Simulation summary

crystal; symmetry; case; functional; remark; formation energy E_f of the most favorable swap defect between two different elements [eV]
DyCuBi2; P4/nmm, no. 129; -; DFT-r2SCAN; another defect is cheaper; 2.60
YCr(BO3)2; R-3, no. 148; -; r2SCAN+U; -; 1.28
Y4ThPd15; P4/mmm, no. 123; -; DFT-r2SCAN; -; -0.30
Fe3Ni12Ge; P4/mmm, no. 123; -; DFT-r2SCAN; -; 0.16
Pd2ZrIn; Fm-3m, no. 225; -; DFT-r2SCAN; -; 1.59
LuInO3; Ibca, no. 73; elements: metals; DFT-r2SCAN; -; -0.16
PuGe3; Pm-3m, no. 221; -; DFT-r2SCAN; -; 3.30
chalcopyrite MgSiAs2; I-42d; -; r2SCAN+rVV10; -; 1.75
CuGa5Se8; P-42m; elements: metals; r2SCANh; -; 0.04
Sc3MgN; Pm-3m, no. 221; -; DFT-r2SCAN; -; 1.98
ScAsTe; Pnma, no. 62; -; r2SCAN+rVV10; -; 1.11
Pb2GeTeSe2; P3m1, no. 156; -; r2SCAN+rVV10; -; 0.11
Nd2Fe15Co2; R-3m; -; DFT-r2SCAN; -; -0.42
Hf5Al2C3; R-3m, no. 166; -; DFT-r2SCAN; -; 3.62
Cu2MgSnTe4; I-4, no. 82; elements: metals; DFT-r2SCAN; -; 0.10
La5In2; Ibam, no. 72; -; DFT-r2SCAN; -; 0.74
Tl2ZnSnS4; I-42m, no. 121; -; r2SCAN+rVV10; -; 0.49
Mn2Pd3; I4/mmm, no. 139; -; DFT-r2SCAN; -; 0.57
Mo2AlGe3; P3212, no. 153; elements: metals; DFT-r2SCAN; -; 0.02
Cs2NiO2; I4/mmm, no. 139; -; r2SCAN+U; -; 4.16
LaNiAs; P63/mmc, no. 194; elements: metals; r2SCAN+rVV10; another defect is cheaper; 2.59
Zr3TaZn8; R3m, no. 160; -; DFT-r2SCAN; -; -0.13
L10 FeNi; P4/mmm, no. 123; -; DFT-r2SCAN; -; 0.51
Mn24Ni5; C2, no. 5; -; DFT-r2SCAN; -; -0.87
Rh2AuSn4; C2/m; elements: metals; DFT-r2SCAN; -; 0.51
Pd13Al2; C2/m, no. 12; elements: metals; DFT-PBEsol; -; -0.02
Ag2InGaO4; P-3m1, no. 164; -; DFT-r2SCAN; -; -0.81
NaCo2B2; I4/mmm; elements: metals; DFT-r2SCAN; -; 2.89
Y4MgPd; F-43m, no. 216; -; DFT-r2SCAN; -; 0.84
TiFe; Pm-3m; elements: metals; DFT-r2SCAN; -; 2.27
LaNiSb; P63/mmc, no. 194; -; r2SCAN+rVV10; -; 2.52
Sc3FeGe3; C2/m; -; DFT-r2SCAN; -; 1.58